Calculated properties

When SrHfO3 (perovskite) is measured, the density is 7.74 g/cm³ (from unit-cell volume). With PBEsol, we obtain for tetragonal strontium hafnate (I4/mcm) a density of 7.725 g cm⁻³, a ⟨dNN⟩ of 2.174 Å, an a of 5.715 Å, a c lattice constant of 8.270 Å and a shortest interatomic distance involving Hf of 2.068 Å.
With PBE, we obtain for Sr₃Hf₃Al₂C₂ (P4̄m2) a density of 6.370 g cm⁻³, a ⟨dNN⟩ of 2.554 Å, an a of 4.791 Å, a c lattice constant of 9.953 Å and a mean first-shell distance ⟨R⟩ for the Sr site of 3.028 Å.
Calculations on NbZr₂CN₂ (I4mm) with PBE yield a density of 7.299 g cm⁻³, a ⟨dNN⟩ of 2.246 Å, an a of 3.231 Å, a c lattice constant of 13.74 Å and a mean distance between the niobium site and the 6 closest atoms of 2.277 Å.
In the lab, GaTe (P63/mmc) shows a = 4.06, c = 16.96 Å (GaS type). In the lab, GaTe (monoclinic, C2/m) shows a density of 5.44 g/cm³. Calculations on hexagonal GaTe (P63/mmc) with PBE+D3(BJ) yield a density of 5.477 g cm⁻³, a ⟨dNN⟩ of 2.563 Å, an a of 4.073 Å, a c lattice constant of 16.66 Å and a mean distance between the tellurium site and the 3 closest atoms of 2.679 Å.
Calculations on NiAuCo₂In₂ (P3m1) with PBEsol yield a density of 11.64 g cm⁻³, a ⟨dNN⟩ of 2.615 Å, an a of 4.322 Å, a c lattice constant of 5.321 Å and a mean distance between the cobalt site and the 14 closest atoms of 2.826 Å.
With r2SCAN, we obtain for ScTaO4 (I41md) a density of 6.719 g cm⁻³, a ⟨dNN⟩ of 1.983 Å, an a of 6.742 Å, a c lattice constant of 6.305 Å and a mean distance between the scandium site and the 6 closest atoms of 2.108 Å.
As measured, GaAs (F-43m) has a density of 5.32 g/cm³ (semi-insulating) and a = 5.66 Å (zincblende, 298 K). With PBE, we obtain for gallium arsenide a density of 5.053 g cm⁻³, a ⟨dNN⟩ of 2.490 Å, an a of 5.750 Å and a mean distance between the arsenic site and the 4 closest atoms of 2.490 Å.
Calculations on Ti₂NiZn (P4/mmm) with PBEsol yield a density of 6.524 g cm⁻³, a ⟨dNN⟩ of 2.605 Å, an a of 3.037 Å, a c lattice constant of 6.064 Å and a mean distance between the nickel site and the 14 closest atoms of 2.776 Å.